Calculated properties

4H-SiC, F_i–Sc_Si pair, 4H polytype, charge -2, on the Si site with 4 C at 1.88 to 1.89 Å, atom: Sc with 4 C at 2.13 to 2.18 Å and 1 F at 2.21 Å, part of the defect by HSE06 ΔSCF on r²SCAN geometries (remark: such values missed their lab check, which had only other elements) -> Sc 2p XPS chemical shift vs. Sc on the Si site (q = -1) -0.37 eV
GaN, V_N–Sc_Ga pair, charge +1, atom: Sc with 3 N at 2.04 to 2.06 Å, part of the defect by PBEsol ΔSCF on r²SCAN geometries (remark: such values missed their lab check, which had only other elements) -> Sc 2p XPS chemical shift vs. Sc on the Ga site (q = 0) 0.79 eV
monoclinic ZrO2 in P21/c, Cl on O's site next to Sc on Zr's site, charge 0, on the O site with 3 Zr at 2.05 to 2.16 Å, atom: Sc with 6 O at 2.03 to 2.56 Å and 1 Cl at 2.39 Å, part of the defect by r²SCAN ΔSCF (remark: such values missed their lab check, which had only other elements) -> Sc 2p XPS chemical shift vs. Sc on the Zr site (q = -1) 0.11 eV, initial-state contribution to the Sc 2p core-level shift relative to substitutional Sc on the Zr site in charge state -1 0.13 eV, final-state contribution to the Sc 2p core-level shift relative to Sc on the Zr site in charge state -1 -0.02 eV